Computed values

| Compound | Symmetry | Case | Functional | Remark | Result |
|---|---|---|---|---|---|
| monoclinic zirconia | P2_1/c, monoclinic | (Ga_Zr + C_O) complex, charge state 0, total spin 1/2, O site with CN = 3 (avg. O–Zr 2.09 Å), point group ≈ C1 | DD-PBE0 on HSE06 geometries | this charge is never the stable one | total spin population on the C atoms 0.72 electrons; total spin population on the Ga atoms 0.01 electrons; total spin population on the O atoms 0.21 electrons; total spin population on the Zr atoms 0.06 electrons |
| monoclinic hafnium oxide | P2_1/c, monoclinic | (Ti_Hf + F_O) complex, charge 0, spin 1/2, on the O site with 3 Hf at a mean 2.08 Å, about C1 symmetry, nucleus: Hf with 7 O at 2.06 to 2.26 Å, 3.33 Å from the atom with the most spin | PBEsol on HSE06 geometries | - | N↑ − N↓ in the atom's Voronoi cell 0.004 electrons |
| Ge(110), with one H on each top Ge atom, after replacing 8.8 H per nm² by Br | - | 1.36 nm² cell | RPBE//r2SCAN+rVV10 | a rebuilt layer, which a real surface needn't reach; r2SCAN+rVV10 missed its lab check on level shifts | ΔE_vac vs. the unmodified surface (referenced to the potential deep in the slab) 1.31 eV |
| the reaction Rh(hfac)(CO)2* → Rh(CF3C(O)CC(CF3)O)(CO)2* + H* on Rh(211) precovered with 1.1 hfac per nm² | - | 1.78 nm² cell, hfac: hexafluoroacetylacetonate | rev-vdW-DF2 | this method missed its lab check on clean surfaces' barriers; a lower path, on which other bonds change too, may exist | barrier height from the adsorbed reactant to the transition state 1.75 eV; E_TS − E(gas-phase reactant) -1.60 eV |
| amorphous indium-gallium oxide (1:5 In:Ga) | - | Ga atom (bonded to 5 O; to 6 O without the defect; 1.96 Å from the defect) at an O vacancy (charge 0; the missing O was bonded to 3 Ga; nearest metals Ga at 1.5 Å, Ga at 2.0 Å, Ga at 2.1 Å, In at 3.5 Å and Ga at 3.7 Å) | r2SCAN | not checked against measurements; a learned potential made the glass; with the core hole its sign may differ | initial-state contribution to the Ga 1s binding energy shift from the average over Ga atoms in the defect-free film -0.19 eV; defect-induced initial-state shift in the Ga 1s binding energy of the same atom 0.48 eV |
| interstitial B in the subsurface region of the Si-terminated C49 TiSi2(021) surface | - | axes a < c < b, 1.2 B atoms/nm², most stable site up to 2.37 Å deep | r2SCAN+rVV10 on rescaled rev-vdW-DF2 geometries | the same calculation in rev-vdW-DF2 missed its lab check on pure metals; the real surface would probably be partly covered by its own adatoms; metastable, as a structure with a displaced host atom lies lower | absorption energy of B relative to BH3(g) − 3/2 H2(g) (negative = exothermic) 0.54 eV; energy referenced to boron adsorbed on the surface 1.33 eV |
| aluminum nitride (AlN) | - | point defect Au_Al, charge +2, spin 1, about C3v symmetry, nucleus: Al with 4 N at 1.86 to 1.89 Å, 1.89 Å from the atom with the most spin, mean of 6 alike | r2SCAN on HSE06 geometries | - | quadrupole coupling constant C_Q(²⁷Al) 4.56 MHz; N↑ − N↓ in the atom's Voronoi cell 0.006 electrons |
| HI(ads) → H(ads) + I(ads) on TaSi2(10-12) (Si termination) with 6.5 I nm⁻² preadsorbed | - | periodic surface cell of 1.53 square nanometres | harmonic transition-state theory on optB88-vdW//rev-vdW-DF2 | the same calculation in rev-vdW-DF2 missed its lab check on clean surfaces' barriers; the barrier may be too high, as the path starts above the reactants' lowest state; the layer rearranges into a higher form than its reference, and a lower one may exist; the search may have missed a lower arrangement of the layer | log10(reaction probability per collision from the gas) at 300 °C, site blocking by the layer ignored -9.3 |
| gaseous SnMe3(NiPr2) | - | name: (diisopropylamido)trimethyltin | PBE0-D3(BJ)//ωB97X-D3(BJ) | not checked against measurements; the ion is at best metastable | adiabatic electron affinity E_ea -0.51 eV; vertical detachment energy of the anion 0.94 eV |
| Ti substituting for Al at the NiAl(110)/Si-terminated 3C-SiC(111) coincidence interface | - | solute coverage 1 atom per 1.16 nm², 10:14 coincidence cell, 10.9° rotation, SiC strained 1.4% and -0.6% | PBEsol | the same calculation in r2SCAN missed its lab check; an idealized interface, with no sites tried inside the SiC; includes a transfer of charge that parted faces wouldn't have | Rice-Wang strengthening energy per solute atom (positive = strengthening, negative = embrittling), solute remaining on the SiC surface 2.30 eV |
| CH3OH(a) → CH3O(a) + H(a) on Ru(0001) precovered with 0.6 p-cymene/nm² | - | 1.59 nm² cell, cymene: p-cymene | harmonic transition-state theory on rev-vdW-DF2 | this method missed its lab check on clean surfaces' barriers | log10 k_f(200 °C) in s⁻¹ 8.0; log10 k_f(300 °C) in s⁻¹ 8.9; log10 k_f(400 °C) in s⁻¹ 9.5; 300 °C reverse rate constant per site at unit coverages, log10(k/s⁻¹) 2.8 |
| Al2SbAs | P-4m2 | Br on As's site, an ordered alloy | r2SCAN+rVV10 | - | Q_Bader(Br), q = +2 -0.86 e; Q_Bader(Br), q = +1 -0.92 e |
| amorphous indium-gallium oxide (3:1 In:Ga) | - | O atom (bonded to 4 In; 3.13 Å from the defect) at an O vacancy (charge +2; the missing O was bonded to 3 In and 1 Ga; nearest metals In at 2.1 Å, Ga at 2.4 Å, In at 2.5 Å, In at 2.7 Å and Ga at 3.3 Å) | r2SCAN | not checked against measurements; a learned potential made the glass; without the cell's charged background, about 0.2 eV higher per unit of positive charge; with the core hole its sign may differ | initial-state contribution to the O 1s binding energy shift from the average over O atoms in the defect-free film 0.20 eV; defect-induced initial-state shift in the O 1s binding energy of the same atom -0.03 eV |
| the gas-phase oxidative addition Ir(hfac)(CO)2 + CH3CH2I → Ir(C2H5)(hfac)I(CO)2 | - | hfac: hexafluoroacetylacetonate | PW6B95-D3(BJ)//ωB97X-D3(BJ) | the same calculation in ωB97M-V missed its lab check on activation energies; backside and radical paths weren't searched | activation enthalpy at 298 K relative to the separated reactants on the singlet surface 136.4 kJ/mol |
| amorphous gallium-zinc oxide (1:2 Ga:Zn) | - | O atom (bonded to 1 Ga and 3 Zn; 2.93 Å from the defect) at an O vacancy holding one H (charge -1; as H on metal; the missing O was bonded to 1 Ga and 2 Zn; nearest metals Zn at 1.4 Å, Ga at 1.6 Å, Zn at 2.3 Å, Zn at 3.2 Å and Zn at 3.3 Å) | HSE06 on r2SCAN geometries | such values missed their lab check; a learned potential made the glass; metals trap two of the electrons, and in HSE06 such forms are almost never as stable as charge +1 | ¹⁷O quadrupole coupling C_Q (eQV_zz/h) -2.74 MHz |
| gaseous BMe2F | - | name: fluorodimethylborane | binary-encounter-Bethe (BEB) theory on Hartree-Fock orbitals with an ωB97M-V threshold | this method missed its lab check | peak electron-impact total ionization cross section (TICS) 8.22 Å² |
| gaseous W(O)Et4⁻ | - | doublet, anion of: tetraethyloxotungsten | ωB97X-D3(BJ) | - | W-O internuclear distance 1.711 Å; shortest W–C bond length (central atom to ligand) 2.200 Å; longest center-to-ligand W–C distance 2.221 Å; smallest angle between two W–C bonds at the same W atom 82 °; maximum C–W–C valence angle 145 °; smallest carbon–tungsten–oxygen angle 107 ° |
| Si at the Σ9 (114)[1-10] symmetric tilt grain boundary in fcc Ir | - | substituting for Ir, 3.19 solute atoms per nm² | r2SCAN + Landauer transport | this method missed its lab check on pure metals' clean boundaries; a lower structure may exist; may not be converged | impurity-induced excess boundary resistance (resistance × area) 0.079 fΩ m²; areal resistance 0.629 fΩ m²; average electron reflection coefficient 56.3 %; G/A (Landauer) 0.8956 ×10¹⁵ S/m² |
| the product complex of the gas-phase protolysis RuHCl(CO)3 + H2 → RuH2(CO)3 + HCl | - | singlet | ωB97X-D3(BJ) | - | molar entropy at 298 K and 1 bar referenced to the isolated reactants -106.4 J/(mol K); Hirshfeld partial charge summed over the first reactant's atoms -0.03 e |
| perovskite SrHfO3 with 1 Bi for Sr and 1 Li for Sr in 8 formula units | - | lowest arrangement found, stress-free, space group Pm, pseudocubic axes a ≤ b ≤ c, single domain at 0 K and fixed strain | r2SCAN+rVV10 with PBEsol's Born charges and ε∞ | not checked against measurements; seems to include a switch that may be irreversible; the cell is polar, so this may be a frozen ferroelectric's response | dielectric constant along c between fields of ±1 MV/cm 99.0; induced polarization along c at 1 MV/cm 8.68 μC cm⁻²; stored energy density U under an electric field of 1 MV/cm along c 2.76 J/cm³ |
| Al-O bond-breaking step in wet etching of Al2O3 (modeled by the AlCl2(H2O)-OAl(OH)2(H2O) cluster) by liquid water | - | pure-water hydrolysis, 3 explicit water molecules added | r2SCAN-D4/SMD//B3LYP-D4 | this method missed its lab check; includes the metal's uptake of water; the metal may hold too few waters; forms with a further bridge, which can be much lower, were left out | ΔG(separated reactants → reactant complex) at 25 °C -45.8 kJ/mol; relative Gibbs free energy of the Al–O cleavage TS at 25 °C (separated reactants = 0) 1.1 kJ/mol; Gibbs free energy of the product complex relative to the separated reactants at 25 °C -31.3 kJ/mol |
| amorphous phase of In-Ga-Zn-O with 1:3:6 cation stoichiometry | - | O atom (bonded to 2 Ga and 2 Zn; 3.34 Å from the defect) at an O vacancy with one H 2.9 Å away (charge -1; as H on metal; the missing O was bonded to 1 Ga and 2 Zn; the metals nearest to the vacant site are Ga at 1.5 Å, Zn at 1.7 Å, Zn at 1.8 Å, Zn at 2.7 Å and Ga at 3.3 Å) | r2SCAN | not checked against measurements; a learned potential made the glass; metals trap two of the electrons, and in HSE06 such forms are almost never as stable as charge +1; without the cell's charged background, about 0.2 eV higher per unit of positive charge; with the core hole its sign may differ | initial-state contribution to the O 1s binding energy shift from the average over O atoms in the defect-free film 0.22 eV; defect-induced initial-state shift in the O 1s binding energy of the same atom 0.05 eV |
| HCl-covered GaAs(110) (6.7 HCl/nm², initially bare) | - | in-plane supercell area: 1.35 nm2 | r2SCAN+rVV10 | a rebuilt layer, which a real surface needn't reach | n_bb,broken per simulation cell 6 |
| amorphous phase of In-Ga-Zn-O with 2:1:3 cation stoichiometry | - | O atom (of a hydroxyl; neighbours Zn at 2.06 Å (which has 4 O), In at 2.28 Å (5 O), In at 2.38 Å (5 O); H at 0.981 Å; 0.98 Å from the defect) at interstitial H (charge +1; as a hydroxyl; nearest metals Zn at 2.4 Å, In at 2.7 Å, In at 2.7 Å, Zn at 2.9 Å and Zn at 3.0 Å) | r2SCAN with a full core hole | such values missed their lab check; a learned potential made the glass | O K-edge absorption onset shift relative to the same atom without the defect 1.70 eV; O K-edge XANES centroid shift (same atom, with defect minus without) 0.64 eV |
| Ni on Si's site near the interface of pseudomorphic Si0.75Ge0.25 on Si(001) | - | 1.9 Å into the Si from interface 1, at a site bonded to 4 Si | HSE06 | one site in one model | M_tot (spin) for charge state 0 0.00 μ_B; length of the shortest bond formed by the Ni atom, with Si, charge state 0 2.225 Å; Q(Ni) from IAO analysis, charge state 0 0.39 e |
| calcium fluoride (CaF2) | Fm-3m, cubic | migration of the Ga_Ca–V_Ca pair, path: the lowest for long-range travel, charge -1 | r2SCAN | a rival form or path lies close; not checked against measurements | migration volume (positive if pressure raises the barrier) 8.0 Å^3; strain derivative of the migration barrier for biaxial strain in the (001) plane (tensile positive), minimum over orientations -121 meV/%; biaxial strain sensitivity of the activation energy for migration, (001) plane, tension positive, signed maximum over orientations 41 meV/%; min. dE_m/dε over orientations (uniaxial stress ∥ [110], tensile ε > 0) -91 meV/%; highest change in migration barrier per unit tensile strain over all orientations, uniaxial stress along [110] 112 meV/% |
| Mg3CdTe4 | P-43m, cubic | point defect N_Te, alloy with ordered site occupancies | r2SCAN+rVV10 with HSE06 band edges | a further charge may be stable; this method missed its lab check | highest stable charge state 0.00 e; lowest stable charge state -1 e |
| amorphous gallium-zinc oxide (2:1 Ga:Zn) | - | Zn atom (bonded to 4 O; 3.76 Å from the defect) at an O vacancy holding one H (charge +1; as H on metal; the missing O was bonded to 2 Ga and 1 Zn; nearest metals Ga at 1.9 Å, Zn at 2.0 Å, Ga at 2.5 Å, Ga at 2.5 Å and Zn at 3.5 Å) | LAK on r2SCAN geometries | such values missed their lab check; a learned potential made the glass; includes a lasting rearrangement of the glass | ⁶⁷Zn quadrupolar coupling constant C_Q 23.2 MHz |
| thermal ALD of Cu on Cu(111) from Cu(hfac)(cod), then Si2H6 | - | doses: 10 Pa for 2 s then 100 Pa for 10 s, with 5 s purges, cod: 1,5-cyclooctadiene, hfac: hexafluoroacetylacetonate | a mean-field microkinetic model on r2SCAN+rVV10//rev-vdW-DF2 (worse than guessing on published processes) | this model missed its lab check; the precursor already loosens a ligand as it lands; the model has no sink for the precursor's carbon, so any that stays limits growth; no growth of Cu, with solid C favoured; that may be false, as this functional puts deposition too far uphill | net Cu gain per ALD cycle at a substrate temperature of 200 °C 0.00 atoms/nm²; net Cu gain per ALD cycle at a substrate temperature of 300 °C 0.00 atoms/nm²; net Cu gain per ALD cycle at a substrate temperature of 400 °C 0.00 atoms/nm² |
| amorphous indium-zinc oxide (1:3 In:Zn) | - | O atom (bonded to 1 In and 3 Zn; 3.26 Å from the defect) at an O vacancy holding one H (charge +1; as H on metal; the missing O was bonded to 4 Zn; nearest metals Zn at 1.9 Å, Zn at 2.0 Å, Zn at 2.0 Å, Zn at 3.0 Å and Zn at 3.5 Å) | HSE06 on r2SCAN geometries | such values missed their lab check; a learned potential made the glass | ¹⁷O quadrupole coupling C_Q (eQV_zz/h) 3.09 MHz |
| hexagonal germanium dioxide | - | point defect Be_Ge, chemical potentials referenced to the elemental phases | r2SCAN with HSE06 band edges + a polaron self-interaction correction | not checked against measurements | defect formation enthalpy with the Fermi energy at midgap 1.91 eV; favoured charge state with the Fermi energy at the middle of the band gap -1 e |
| surface step SiHCl3* → SiHCl2* + Cl* on the Si-terminated (011) facet of MnP-structured RhSi (axis convention b < a < c) at 12.6 Si/nm² precoverage | - | periodic surface cell of 1.58 square nanometres | rev-vdW-DF2 | the search may have missed a lower arrangement of the layer; the saddle is mainly another motion than the bond's breaking | Si–Cl distance in the transition state, breaking bond 2.21 Å; ν_imag of the transition state (magnitude, slab frozen) 28 cm-1; q_Bader(ads) at the TS -0.49 e; zero-point vibrational energy correction to the forward reaction barrier -0.02 eV |